Calculated properties

Compound & System & Method & Remark & Result \\
\hline
the aqueous reaction HF + GeH(OH)2(SiH3) → H2 + GeF(OH)2(SiH3) & undissociated molecules at 1 mol/L in pure water, no explicit solvent & ωB97M-V/C-PCM//B3LYP-D4 & checked against only a few measurements & change in Gibbs energy on reaction at 25 °C -59.8 kJ mol⁻¹ \\
aqueous reaction H2O + H16Si10 (SMILES [SiH2]1[SiH]2[SiH2][SiH]3[SiH2][SiH]1[SiH2][SiH]([SiH2]2)[SiH2]3) → H18OSi10 (SMILES O[SiH2][SiH]1[SiH2][SiH]2[SiH2][SiH2][SiH2][SiH]([SiH2]1)[SiH2]2) & purely implicit solvation in pure water, undissociated molecules at 1 M & ωB97M-V/C-PCM//B3LYP-D4 & checked against only a few measurements & change in Gibbs energy on reaction at 25 °C -32.1 kJ mol⁻¹ \\
reaction of H2O2 with SiH2(OH)(PH2) in water to give H2O and SiH2(OH)(OPH2) & purely implicit solvation in pure water, undissociated molecules at 1 M & LC-ωPBE-D3(BJ)/SMD//B3LYP-D4 & checked against only a few measurements & change in Gibbs energy on reaction at 25 °C -389.7 kJ mol⁻¹ \\
reaction of CH3C(O)OOH with SiF(OH)(SiH3)2 in water to give CH3COOH and SiF(OH)(SiH3)(OSiH3) & purely implicit solvation in pure water, undissociated molecules at 1 M & ωB97M-V/C-PCM//B3LYP-D4 & checked against only a few measurements & change in Gibbs energy on reaction at 25 °C -551.3 kJ mol⁻¹ \\
aqueous reaction HF + [SiH(OH)(BH3)(SiH3)]⁻ → [SiF(OH)(BH3)(SiH3)]⁻ + H2 & purely implicit solvation in pure water, undissociated molecules at 1 M & r2SCAN-D4/SMD//B3LYP-D4 & ωB97M-V favors borates' fluorination far too much, to judge by measurements; the continuum hydrates HF too weakly; continuum solvation is poor at so high a charge & change in Gibbs energy on reaction at 25 °C -125.8 kJ mol⁻¹ \\
H3PO4 + Si(OH)(OSiH3)(NHSiH3)2 → SiH3(NH2) + Si(OH)(OSiH3)(NHSiH3)(OP(O)(OH)2) in aqueous solution & purely implicit solvation in pure water, undissociated molecules at 1 M & LC-ωPBE-D3(BJ)/SMD//B3LYP-D4 & checked against only a few measurements & change in Gibbs energy on reaction at 25 °C -31.1 kJ mol⁻¹ \\
reaction of NH2OH with Ge(OH)2(SiH3)2 in water to give Ge(OH)2(ONH2)(SiH3) and SiH4 & purely implicit solvation in pure water, undissociated molecules at 1 M & ωB97M-V/C-PCM//B3LYP-D4 & checked against only a few measurements & change in Gibbs energy on reaction at 25 °C -35.5 kJ mol⁻¹ \\
the aqueous reaction H2O + Si(OH)(OSiH3)(NHSiH3)2 → SiH3(OH) + Si(OH)2(NHSiH3)2 & undissociated molecules at 1 mol/L in pure water, no explicit solvent & r2SCAN-D4/SMD//B3LYP-D4 & checked against only a few measurements & change in Gibbs energy on reaction at 25 °C 7.0 kJ mol⁻¹ \\
reaction of CH3C(O)OOH with SiH4 in water to give CH3COOH and SiH3(OH) & purely implicit solvation in pure water, undissociated molecules at 1 M & PBE0-D3(BJ)/SMD//B3LYP-D4 & checked against only a few measurements & change in Gibbs energy on reaction at 25 °C -407.2 kJ mol⁻¹ \\
the aqueous reaction NH2OH + Ga(OH)2(OGa(OH)2(H2O))(H2O) → Ga(OH)2(ONH2)(H2O) + Ga(OH)3(H2O) & undissociated molecules at 1 mol/L in pure water, no explicit solvent & r2SCAN-D4/SMD//B3LYP-D4 & checked against only a few measurements & change in Gibbs energy on reaction at 25 °C 16.3 kJ mol⁻¹ \\
reaction of HF with GeH2(OH)(GeH3) in water to give GeH4 and GeH2F(OH) & purely implicit solvation in pure water, undissociated molecules at 1 M & ωB97M-V/SMD//B3LYP-D4 & checked against only a few measurements; the continuum hydrates HF too weakly & change in Gibbs energy on reaction at 25 °C -50.5 kJ mol⁻¹; reaction electronic energy -43.4 kJ mol⁻¹ \\
the aqueous reaction Si(OH)(CH3)3 + H3PO4 → Si(CH3)3(OP(O)(OH)2) + H2O & undissociated molecules at 1 mol/L in pure water, no explicit solvent & PBE0-D3(BJ)/SMD//B3LYP-D4 & checked against only a few measurements & change in Gibbs energy on reaction at 25 °C -10.8 kJ mol⁻¹ \\